Computed values

According to HSE06, the (001) surface plane of TaNbC2 (#141) (11.1 Å film) has a vacuum work function of 3.60 eV.
At the vdW-DF-C09 level, the (001) surface plane of CrCoP (#62) (9.9 Å film) shows a vacuum work function of 4.21 eV.
According to r2SCAN+D3(BJ), Pt on the As site (Pt_As) (6-fold site) in α-As2Te3 (1 in 12) has a length of lattice vector a of 14.39 Å, a b lattice parameter of 4.017 Å, a lattice parameter c of 9.944 Å, an average of the 6 shortest interatomic distances from the doping site of 2.718 Å and a ΔV_atom/V_atom of -2.124 %.
At the HSE06 level, the (10-10) surface plane of UOs2 (#194) (14.0 Å film) shows a calculated band gap of 0.00 eV.
At the PBEsol level, the (100) surface of TiVN (P21/c) (10.0 Å film) shows a vacuum work function of 3.18 eV.
At the HSE06+D3(BJ) level, HfZr2Se2Te4 (#8) (remark: doubtful: it includes the strain energy of another functional's geometry) shows a formation energy per atom of -1.17 eV/atom.
According to r2SCAN, neutral interstitial Bi (Bi_i) in La4BiAsSe2 (#10) (32-atom cell) has a max. displacement of host atoms of 2.526 Å.
According to PET-MAD-S 1.6 (machine-learned potential), the (110) surface of ScHfCu (I4mm) (6.7 Å film) has a surface energy of 1.60 J/m2.
According to LDA, a neutral Zn vacancy (V_Zn) in Zn2BiSbO6 (#148) (40-atom cell, from the pure elements) (remark: doubtful: it includes the strain energy of another functional's geometry) has a ΔE_f of 4.70 eV.
According to PBEsol, the (110) surface of Ca5Pd4Au (P4/mmm) (9.9 Å film) has a surface energy of 0.78 J/m2.
At the HISS level, HgZn4S3Te2 (#8) shows a calculated band gap of 1.95 eV.
At the LDA level, a neutral Ir vacancy in IrPd3Al4 (R3) (32-atom cell) shows an average DOS within approximately ±0.4 eV of the Fermi level of 0.369 states/eV per atom.